KLi3TiO4 (P-1) by DFT-r2SCAN → compression modulus 67 GPa
Ti10Sn3Sb3 (P-62m) by r2SCAN+rVV10 → compression modulus 118 GPa
Sr3AlAs3 (Cmce) by r2SCAN+rVV10 → compression modulus 48 GPa
La4Bi2Te (I4/mmm) by DFT-PBEsol → compression modulus 55 GPa
Hf2Te3 (R-3) by r2SCAN+rVV10 → compression modulus 62 GPa
Ti2WO6 (P-31m) by r2SCAN+U → compression modulus 235 GPa
Y2AgAl3 (Cm) by DFT-r2SCAN → compression modulus 81 GPa
BaTm2NiO5 (Pnma) by DFT-r2SCAN → compression modulus 150 GPa